First-principles data

Nb₂IrPt₅ [No. 139] by hybrid DFT (HSE06) -> volume 15 Å³/atom
Au2ZnGeS4 [I-4] by DFT (LDA) -> volume 20 Å³/atom
SrCd₂TeO₆ [No. 148] by r2SCAN+D4 -> volume 14 Å³/atom
Fe2NiPd [C2/m] by PET-OMat-S (machine-learned potential) -> volume 13 Å³/atom
Ti₄GaGe [No. 123], at the lattice parameters of V₄GaGe by DFT (r2SCAN) -> mean distance to the nearest neighbour 2.596 Å, mean distance from the Ti site to its 14 nearest neighbours 2.788 Å
Pb₄Hg₃S₆Se [No. 160], pressure: 1 GPa by B3PW91 -> calculated smallest direct gap 1.482 eV
TiRh2Zn [Fm-3m] by r2SCAN+D3(BJ)-ATM -> density of states within about 0.2 eV of the Fermi level 0.138 states/eV per atom, Drude plasma energy (mean over directions) 2.418 eV, resistivity times mean free path, ρλ (mean over directions) 46.28 10⁻¹⁶ Ω m²
Mg₂Si₂PSb₃ [No. 5] by DFT (r2SCAN) -> lowest optical phonon at the zone centre (negative if imaginary) 63.04 cm⁻¹
YCuSnS₃ [No. 11] by SevenNet-l3i5 (machine-learned potential) -> bulk modulus 39 GPa
TlK₂InCl₄ [No. 10] by DFT (r2SCAN) (remark: without LO-TO splitting) -> top optical phonon 152 cm-1
Sc₂Mg [No. 63] by DFT-PBEsol -> volume 23 Å³/atom
NaAlPb₂O₆ [No. 146] by DFT (r2SCAN) (remark: doubtful) -> hole mass (harmonic mean over directions) 3.082 m_e
CuZrGe [I4/mmm], on the lattice of CuTiGe by DFT-PBEsol -> density of states within about 0.2 eV of the Fermi level 0.278 states/eV per atom, resistivity times mean free path, ρλ (mean over directions) 16.35 10⁻¹⁶ Ω m², resistivity times mean free path, ρλ (in the basal plane) 15.50 10⁻¹⁶ Ω m²
LuSi₂NbO₈ [No. 119] by DFT-PBEsol (remark: doubtful) -> mean electron mass 2.07 m_e
TaVPt₂Al₂ [No. 115] by PBEsol+DMFT -> largest lasting moment of a d shell in the paramagnet 0.000 μB, largest instantaneous moment of a d shell 1.926 μB
SrAu₂GeS₂Se₂ [No. 5] by DFT (r2SCAN) (remark: doubtful: it relaxed to a cell whose proportions differ from the given one's by over 8%) -> mean electronic relative permittivity 6.065, long-wavelength refractive index (mean over directions) 2.463